crystal; case; functional; remark; log10 θ_mol,eq (fractional, non-reactive) at 250 °C
bare Ru(0001); "bis(ethylcyclopentadienyl)ruthenium adsorbed on a full inhibitor layer of chlorotrimethylsilane (bound by SiMe3Cl → SiC3H8Cl* + ½ H2; 2.5 per nm²), less one molecule per cell,, 1.57 nm² cell, gas at 10 Pa"; transition-state theory on r2SCAN+rVV10; "not checked against measurements; a better pose may have been missed; the inhibitors move aside, over an unknown barrier; with estimated vibrations"; -7.2
clean copper (110) surface; "tricarbonyl(trimethylenemethane)ruthenium adsorbed on a full inhibitor layer of (dimethylamino)trimethylsilane (bound by SiMe3(NMe2) → SiC5H14N* + ½ H2; 1.9 per nm²), lateral cell area 1.08 nm², under 10 Pa of gas"; transition-state theory on r2SCAN+rVV10; "not checked against measurements; with estimated vibrations"; -8.3
bare (100) face of TiN; "tricarbonyl(trimethylenemethane)ruthenium adsorbed on a full inhibitor layer of 2,2,6,6-tetramethyl-3,5-heptanedione (enol) (bound by Hthd → C11H19O2* + ½ H2; 1.7 per nm²), lateral cell area 1.78 nm², under 10 Pa of gas"; transition-state theory on r2SCAN+rVV10; "not checked against measurements; with estimated vibrations"; -9.6
amorphous HfO2 with 6.7×10¹⁴ OH/cm²; acetone adsorbed, lateral cell area 1.19 nm², under 10 Pa of gas; transition-state theory on ωB97M-V//r2SCAN+rVV10; "not checked against measurements; one patch of a glass that a learned potential made"; -3.1
amorphous SiO2 with 4.1 OH per nm²; "tetrakis(dimethylamido)hafnium adsorbed on a full inhibitor layer of (dimethylamino)dimethyl(octyl)silane (bound by SiMe2(nOct)(NMe2) + H* → SiC10H23* + C2H7N; 2.8 per nm²), less one molecule per cell,, 1.45 nm² cell, gas at 10 Pa"; transition-state theory on HSE06-D3(BJ)//r2SCAN+rVV10; "not checked against measurements; a better pose may have been missed; one patch of a glass that a learned potential made; the reference layer relaxed to a lower form; the slab has a lower form; with estimated vibrations"; -7.9
clean tungsten (110) surface; "dichlorobis(cyclopentadienyl)hafnium adsorbed on a full inhibitor layer of aniline (bound by aniline → C6H6N* + ½ H2; 2.7 per nm²), lateral cell area 1.48 nm², under 10 Pa of gas"; transition-state theory on optB88-vdW//r2SCAN+rVV10; "not checked against measurements; with estimated vibrations"; -4.8
bare Mo(110); "Mo(CO)6 adsorbed on a full inhibitor layer of diethyl sulfide (bound by Et2S → C2H5S* + C2H5*; 2.6 per nm²), 1.54 nm² cell, gas at 10 Pa"; transition-state theory on r2SCAN+rVV10; "not checked against measurements; with estimated vibrations"; -7.4
amorphous Ta2O5 with 4.7×10¹⁴ OH/cm²; (1,3-cyclohexadiene)(p-cymene)ruthenium adsorbed, lateral cell area 1.27 nm², under 10 Pa of gas; transition-state theory on r2SCAN+rVV10; "not checked against measurements; one patch of a glass that a learned potential made; the slab has a lower form"; -1.7
hydroxylated hexagonal La2O3(0001) (10.0 OH/nm²); "HfCl4 adsorbed on a full inhibitor layer of butanethiol (bound by BuSH + OH* → C4H9S* + H2O; 5.8 per nm²), lateral cell area 1.20 nm², under 10 Pa of gas"; transition-state theory on r2SCAN+rVV10; "not checked against measurements; the slab has a lower form; the surface has many forms, and lower ones may exist; with estimated vibrations"; -10.1
β-Si3N4(0001) with 6.0 OH/nm² and 6.0 NH/nm²; trimethoxy(propyl)silane adsorbed, lateral cell area 1.50 nm², under 10 Pa of gas; transition-state theory on r2SCAN+rVV10; "not checked against measurements; the slab has a lower form"; -6.0
model ruthenium native oxide, disordered RuO2 on Ru(0001), OH density 3.8 per nm²; "bis(ethylcyclopentadienyl)ruthenium adsorbed on a full inhibitor layer of butylphosphonic acid (bound by BuPO3H2 + OH* → PC4H10O3* + H2O; 3.8 per nm²), less one molecule per cell,, lateral cell area 1.57 nm², under 10 Pa of gas"; transition-state theory on optB88-vdW//r2SCAN+rVV10; "not checked against measurements; its electronic state is in doubt; one patch of a glass that a learned potential made; the reference layer relaxed to a lower form; with estimated vibrations"; -3.2
amorphous Al2O3 with 7.2×10¹⁴ OH/cm²; "trimethylindium adsorbed on a full inhibitor layer of aniline (bound by aniline + OH* → C6H6N* + H2O; 4.5 per nm²), lateral cell area 1.11 nm², under 10 Pa of gas"; transition-state theory on r2SCAN+rVV10; "not checked against measurements; one patch of a glass that a learned potential made; the slab has a lower form; with estimated vibrations"; -8.1